First-principles data

Sc2Ba2O5 (space group P4/mmm), pressurized to 6 GPa by PET-OMat-S (machine-learned potential) → volume 15.3 A^3/atom
Sr2PtCd3Ga4 (space group P-4m2) by r²SCAN+SOC → volume 22.6 A^3/atom